{"formula": "TaMoSTe3", "sg": "P3m1", "case": "-3.6% uniaxial strain along [1-100]", "xc": "rev-vdW-DF2", "volume [Å³/atom]": 23.7}
{"formula": "CuHfF6", "sg": "P-1, No. 2", "xc": "PBEsol", "lattice constant a [Å]": 5.617, "lattice constant b [Å]": 5.620, "lattice constant c [Å]": 5.622, "density [g/cm³]": 4.696, "mean distance to the nearest neighbour [Å]": 1.991, "shortest distance from F to its first shell of neighbours [Å]": 1.989}
{"formula": "NaAuTe", "sg": "P4/nmm, No. 129", "xc": "LDA", "lowest optical phonon at the zone centre (negative if imaginary) [cm⁻¹]": 14.16}
{"formula": "Ga2InN3", "sg": "R3", "case": "+0.8% uniaxial strain along [0001]", "xc": "r2SCAN", "hole mass (harmonic mean over directions) [m_e]": 0.337, "energy relative to the unstrained cell [meV/atom]": 0.684, "uniaxial stress, positive in tension [GPa]": 2.286}
{"formula": "MgZnGaAl3O8", "sg": "R3m, No. 160", "case": "+0.8% biaxial strain in the (0001) plane", "xc": "PBEsol", "calculated smallest direct gap [eV]": 3.834}
{"formula": "Sr2ZrRuO6", "sg": "I4/m", "case": "-3% biaxial strain in the (001) plane", "xc": "HSE06", "magnetic moment [μB/atom]": 0.20}
{"formula": "LaAu3GaAl", "sg": "P2/m, No. 10", "xc": "PBE", "lattice constant a [Å]": 5.474, "lattice constant b [Å]": 4.511, "lattice constant c [Å]": 5.588, "density [g/cm³]": 11.23, "mean distance to the nearest neighbour [Å]": 2.800, "β of the conventional cell [°]": 117.7}
{"formula": "Lu3NbO7", "sg": "Cmmm, No. 65", "xc": "MACE-MPA-0+D3(BJ) (machine-learned potential)", "bulk modulus [GPa]": 173}
{"formula": "CuRhAl", "sg": "Pmmm, No. 47", "xc": "PBEsol", "lattice constant a [Å]": 2.823, "lattice constant b [Å]": 4.010, "lattice constant c [Å]": 4.164, "density [g/cm³]": 6.813, "mean distance to the nearest neighbour [Å]": 2.473}
{"formula": "cadmium germanium nitride", "sg": "P3m1, No. 156", "xc": "PET-OMat-S (machine-learned potential)", "shear modulus (Hill average) [GPa]": 46.40, "Young's modulus (Hill average) [GPa]": 122.5, "elastic constant C11 [GPa]": 156.9, "elastic constant C12 [GPa]": 73.68, "elastic constant C13 [GPa]": 78.86, "elastic constant C33 [GPa]": 276.9}
{"formula": "KLaTi2O6", "sg": "P4/mmm", "xc": "AM05", "remark": "doubtful", "electron effective mass [m_e]": 0.60}
{"formula": "PtCoNi2Ge2Si2", "sg": "Pm, No. 6", "case": "-1.5% biaxial strain in the (010) plane", "xc": "PBEsol", "volume [Å³/atom]": 13.0}